First-principles data

1. ZnO(10$\bar{1}$0) (wurtzite), fluorinated, 11.9 F per square nanometre, C atom (bonded to 3 H and O) of intact adsorbed MeOH, θ = 0.75 nm⁻²: r2SCAN ΔSCF on r2SCAN+rVV10 geometries (remark: its lab check passed, but had no case like this; the surface is metastable, as it has a lower form) core-level C 1s binding energy (from the vacuum level of the adsorbate-free surface, calibrated to one measured line) 292.52 eV
2. TiSi (space group Pnma), Mg on Ti's site: PBEsol on r2SCAN geometries (remark: not checked against measurements) solution energy (against bulk Mg and bulk Ti) 2.44 eV